Simulation summary

Ti$_6$PtSb [Pm$\bar{3}$], (110) face by r²SCAN -> work function Φ 3.32 eV
TiNb$_2$B$_4$ [Immm], (114) face by r²SCAN -> work function Φ 3.75 eV
PtAgBi2 [P-3m1], (02-21) surface by r²SCAN -> work function Φ 4.21 eV
Sr$_3$Bi$_4$ [Cmcm], (114) face by r²SCAN -> work function Φ 3.48 eV
Pt$_3$CuAl [Cmcm], (001) face by r²SCAN -> work function Φ 5.12 eV
D022 NbAl$_3$, (110) face by r²SCAN+rVV10 -> work function Φ 4.13 eV
Fe$_5$Pt [Cmmm], (131) face by r²SCAN -> work function Φ 4.83 eV
C15 CaPt$_2$, (331) face by PBEsol -> work function Φ 3.54 eV
Fe$_2$Co$_3$Al [Cmmm], (131) face by r²SCAN -> work function Φ 4.85 eV
AlB2-type ZrB$_2$, (11$\bar{2}$2) face by LDA -> work function Φ 4.00 eV; vs experiment: ZrB2 (P6/mmm): work function = 3.74 eV (298 K)
Sc3C [P-3m1], (01-12) surface by r²SCAN+rVV10 -> work function Φ 3.08 eV
CoRuO$_4$ [Cmmm], (131) face by r²SCAN -> work function Φ 6.05 eV
Sr3Rh2Sn7 [Cmmm], (151) surface by r²SCAN -> work function Φ 3.69 eV
Mg$_4$Ag$_5$Cd [P4/mmm], (105) face by r²SCAN -> work function Φ 4.15 eV
Zr2TiAl [Fm-3m], (111) surface by r²SCAN -> work function Φ 3.79 eV
WMo [Cmmm], (113) surface by PBEsol -> work function Φ 4.29 eV